Simulation summary

The reaction O-H* + O-Al(OH)2* → (O)2Al(OH)* + H2O (condensation; following O-H* + AlMe3 → O-AlMe2* + CH4 and then O-AlMe2* + H2O → O-AlMe(OH)* + CH4 and then O-AlMe(OH)* + H2O → O-Al(OH)2* + CH4; the grafted Al is bonded to one O and one OH of the surface) on hydroxylated α-Al2O3(0001), with 15.3 bridging OH per nm² (1.37 nm² cell) was studied in rev-vdW-DF2//r2SCAN+rVV10 (remark: not checked against measurements; the path ends above the lowest product, and the step's own rise may be far lower), where its overall barrier (largest rise from any state to a later one, desorption included) equals 0.89 eV.

Within B3LYP-D4/C-PCM, the aqueous oxidation of the Si-Si bond of Si(OH)3-SiH2PH2 (a cluster model of phosphorus-doped silicon) by peracetic acid (with 3 extra water molecules treated explicitly, 1 mol L⁻¹ etchant, oxidation via a multistep mechanism) (remark: this method missed its lab check) is found to have a Gibbs energy rise at 25 °C (between the two points that set ωB97M-V's barrier) of 72.1 kJ/mol.

Within G0W0@ωB97X-D3(BJ)//ωB97X-D3(BJ), gaseous CoCp(CO)2 (name: dicarbonyl(cyclopentadienyl)cobalt) (remark: not checked against measurements) is found to have a binding energy of occupied level 1 (counted from the highest, with levels of like energy grouped) of 7.4 eV, a binding energy of occupied level 2 (counted from the highest, with levels of like energy grouped) of 7.7 eV, a binding energy of occupied level 3 (counted from the highest, with levels of like energy grouped) of 8.3 eV, a binding energy of occupied level 4 (counted from the highest, with levels of like energy grouped) of 9.5 eV, a binding energy of occupied level 5 (counted from the highest, with levels of like energy grouped) of 9.8 eV and a binding energy of occupied level 6 (counted from the highest, with levels of like energy grouped) of 9.8 eV.

Within CCSD(T)//ωB97X-D3(BJ), the gas-phase dissociation TaMeCl4 → TaMeCl3 + Cl (remark: not checked against measurements) is found to have a bond dissociation energy at 0 K of 3.84 eV.

Within r2SCAN meta-GGA, Ti migration by the vacancy mechanism in MoC [P-6m2] (on Mo's site, paired with a vacancy of Mo) (remark: this method missed its lab check) is found to have an activation energy of diffusion at a fixed vacancy concentration of 2.69 eV.

Within HSE06 hybrid DFT, an As–Al defect pair (As_Si–Al_Si) in low quartz (silicon dioxide) (ground-state configuration in each charge state) (remark: not checked against measurements) is found to have a relaxation volume (charge 0) of 3.0 Å³, a slope of the formation energy with tensile biaxial strain in the (001) plane (charge 0) of -11 meV/%, a slope of the formation energy with tensile strain under uniaxial stress along [100] (charge 0, minimum over orientations) of -20 meV/% and a slope of the formation energy with tensile strain under uniaxial stress along [100] (charge 0, maximum over orientations) of 16 meV/%.

N substituting for O in bixbyite yttria (charge +4, C1 symmetry, atom: the defect's N, with 2 O and 4 Y as neighbours) was studied in r2SCAN meta-GGA, where its on-site force constant (stiffest axis, with all other atoms held) equals 38.8 eV/Å², its on-site force constant (middle axis, with all other atoms held) equals 27.1 eV/Å² and its on-site force constant (softest axis, with all other atoms held) equals 2.17 eV/Å².

Within r2SCAN+rVV10, initially bare tetragonal SrTiO3(001), TiO2-ended, after replacing 5.0 O per nm² by S (1.21 nm² surface cell) (remark: a rebuilt layer, which a real surface needn't reach) is found to have a number of broken back bonds in the cell of 9.

Within ωB97M-V//r2SCAN+rVV10, the reaction Zn(hfac)2* → Zn vacancy + Zn(hfac)2(g) at a top Zn atom (originally bonded to 5 F) on (101) facet of ZnF₂ (1.32 nm² surface cell) (remark: not checked against measurements; a state may be metastable; a structure isn't fully relaxed) is found to have a desorption energy of the etch product of 3.29 eV.

Within LAK on r2SCAN geometries, an O atom (bonded to 4 Zn; 3.81 Å from the defect) at two interstitial H from a split H2 (charge 0; as one H on metal and a hydroxyl; the metals nearest to either H are Zn at 1.6 Å, Zn at 2.3 Å, Zn at 2.4 Å, Zn at 2.4 Å and Zn at 2.6 Å) in amorphous In-Zn oxide (In:Zn = 1:3) (remark: such values missed their lab check; a learned potential made the glass) is found to have a quadrupole coupling C_Q of ¹⁷O of -0.69 MHz.

A S–Ca defect pair (S_N–Ca_Al) in aluminum nitride (charge +1, spin 1/2, about Cs symmetry, nucleus: S with 3 Al at 2.18 to 2.19 Å and 1 Ca at 2.47 Å, part of the defect, 3.52 Å from the atom with the most spin) was studied in HSE06 hybrid DFT, where its quadrupole coupling eQVzz/h of ³³S equals 7.52 MHz, its field-gradient asymmetry η equals 0.09, its net spin on the atom (in its Voronoi cell) equals 0.002 electrons and its net p spin on the atom (in its PAW sphere) equals 0.002 electrons.

Within PBEsol on rescaled r2SCAN geometries, an interstitial N atom in titanium diboride [P6/mmm, #191] (preferred site, N chemical potential from N₂(g)) (remark: not checked against measurements) is found to have a solution energy (without zero-point energy) of 4.32 eV and a solution energy (with zero-point energy from r2SCAN) of 4.38 eV.

The etch step *TiCl2 + *O + HF(g) + HF(g) → *TiCl2-F + *O-H + HF(g), where F is shared with Ti (HF splitting its H-F bond over TiCl2 and O, with a second HF as the proton's relay) on chlorine-terminated rutile TiO₂ (110) facet with 2.6 bridging and 2.6 singly coordinated Cl per nm² (1.15 nm² cell, site where one titanium atom initially has bonds of 1.83, 1.84, 1.96 and 2.01 Å to oxygen and 2.47 and 2.50 Å to chlorine) was studied in r2SCAN+rVV10 (remark: not checked against measurements; includes the strain of a crowded layer; other bonds change too; sensitive to the slab's thickness; the product isn't quite the equation's), where its reaction energy (from the separated reactants to the separated products) equals -0.64 eV, its reaction energy (from the separated reactants to the adsorbed products, before desorption) equals -1.74 eV and its desorption energy of the gaseous product equals 1.10 eV.

polar orthorhombic (Pca21) ZrO₂ with Be on 3.12% of the cation sites and compensating vacancies on 1.56% of the O sites (biaxially strained (-2%) (111) film, single Zr₃₁BeO₆₃ SQS, coherent polarization reversal, O-crossing path through Pbcm (cation planes traversed)) was studied in r2SCAN+rVV10, where its mean travel of the anions relative to the cations equals 0.747 Å and its effective charge of an anion over its travel equals -1.99 e.

MoO₂F₂* → MoOF₂* + O* on Mo(110) precovered with 14.3 Zn/nm² (surface cell area 1.12 nm²) was studied in harmonic transition-state theory on rev-vdW-DF2 (remark: this method missed its lab check on clean surfaces' barriers; the barrier may be too high, as the path starts above the reactants' lowest state; may be too fast, as any rise to the separated fragments isn't counted), where its log10 of the forward rate constant in s⁻¹ (200 °C) equals -2.5, its log10 of the forward rate constant in s⁻¹ (300 °C) equals 0.3, its log10 of the forward rate constant in s⁻¹ (400 °C) equals 2.3 and its log10 of the reaction probability per collision from the gas (300 °C) equals -7.6.

Within RPBE//rev-vdW-DF2, the reaction ScI2* + H* → ScI* + HI* on Sc/Si-terminated ScSi(010) (axes c < a < b) (remark: close to its periodic image, so may depend on the cell's size; a lower minimum lies just before the saddle; no saddle, and the path may rise further; the top lies below the separated reactants or products) is found to have an energy of the proposed path's top above the separately adsorbed reactants of 2.58 eV.

An O atom (neighbours Ga at 1.83 Å (which has 4 O), Ga at 1.86 Å (3 O), In at 2.21 Å (6 O); 2.3 Å from the defect) at an O vacancy (charge 0; the missing O was bonded to 3 Ga; nearest metals Ga at 1.6 Å, Ga at 1.7 Å, Ga at 2.4 Å, Ga at 2.8 Å and Ga at 3.2 Å) in amorphous In-Ga-Zn-O (In:Ga:Zn = 1:4:1) (smeared by 1 eV, energy axis anchored to the peak position measured for ZnO) was studied in LAK with a full core hole on r2SCAN geometries (remark: not checked against measurements; a learned potential made the glass), where its peak cross-section of the O K-edge absorption (1st of 4 peaks) equals 1.03 Mb, its peak cross-section of the O K-edge absorption (2nd of 4 peaks) equals 0.61 Mb, its peak cross-section of the O K-edge absorption (3rd of 4 peaks) equals 0.44 Mb and its peak cross-section of the O K-edge absorption (4th of 4 peaks) equals 0.37 Mb.

Within ωB97X-D3(BJ), the gas-phase reaction of SnCl₂ with HN(CH₃)₂ giving Sn(N(CH₃)₂)Cl and HCl is found to have a reaction entropy at 298 K and 1 bar of -24.9 J/(mol K) and a zero-point contribution to the reaction enthalpy of -12.3 kJ/mol.

an extra C atom in amorphous TaC (in one cell, at the most stable site, with nearby atoms Ta 2.13, Ta 2.15, Ta 2.19, Ta 2.20, Ta 2.36 Å away, without zero-point energy) was studied in r2SCAN meta-GGA (remark: not checked against measurements; the glass itself settled at a site, which makes this unsure; a cell of the glass isn't fully settled; a most stable site has a host atom moved to another place, and a lower one may have been missed; a learned potential made the glass), where its solution energy at the most stable site (per atom, from diamond) equals -1.05 eV.

An O–Sc defect pair (Oᵢ–Sc_Si) in 4H-silicon carbide [P6₃mc, #186] (4H, charge +1, spin 1, on the quasi-cubic Si site, C1 symmetry) was studied in DD-PBE0 on HSE06 geometries (remark: such values missed their lab check; the ground state is unsure; not corrected for spin contamination; D's sign means little), where its zero-field splitting D (spin-spin part only) equals 1265 MHz and its size of the zero-field splitting E (spin-spin part only) equals 373 MHz.

An O atom (bonded to 1 Si at 1.63 Å and 2 Zr at 2.12 to 2.19 Å; 5.0 Å from the defect's centre; 0.1 Å into the amorphous ZrO2 from the interface) at an O vacancy (charge 0; 2.8 Å into the amorphous ZrO2 from the interface) in a stack of amorphous ZrO2 on amorphous SiO2 was studied in HSE06 ΔSCF (remark: atoms' shifts narrowly missed their lab check; one small model of the interface; includes a wider rearrangement of the stack; atoms move off their sites), where its core-level O 1s binding-energy shift (relative to the same atom without the defect) equals 0.59 eV.

A recoiling Si atom in Si3N4 (β-Si3N4 structure, bonded to 4 N, 182-atom cell at 0 K, kicked about 3° off [0001], 31° from pointing at a bonded neighbour, on a line that passes 0.1 Å from the Si atom 2.9 Å ahead, one trajectory after a recoil of 106 eV) was studied in r2SCAN molecular dynamics, where its potential energy over the perfect crystal's (at 36.84 fs) equals 59.23 eV, its potential energy over the perfect crystal's (at 55.32 fs) equals 75.06 eV, its potential energy over the perfect crystal's (at 83.38 fs) equals 67.69 eV, its potential energy over the perfect crystal's (at 123.72 fs) equals 56.89 eV, its potential energy over the perfect crystal's (at 183.8 fs) equals 54.97 eV and its potential energy over the perfect crystal's (at 276.33 fs) equals 43.58 eV.

a substitutional H on an O site in amorphous indium germanium oxide (In/Ge = 5/1) (averaged over sites, EF = CBM, ½O₂ and ½H₂ references) was studied in HISS (remark: a learned potential made the glass; not checked against measurements; some of its traps are shallow in r2SCAN, and may ionise in a larger cell), where its formation energy (charge -1) equals 4.48 eV.

Within optB86b-vdW, a bilayer of HfSSe (S-Hf-Se from the bottom) on HfSSe (Se-Hf-S from the bottom) sliding from AcB CaB to AcB AbC stacking (stacking notation starts at the bottom, capitals mark anions) (remark: the same calculation in r2SCAN+rVV10 missed its lab check; sensitive to the choice of valence shells) is found to have a width of a shear domain wall (Frenkel-Kontorova model) of 4.64 nm.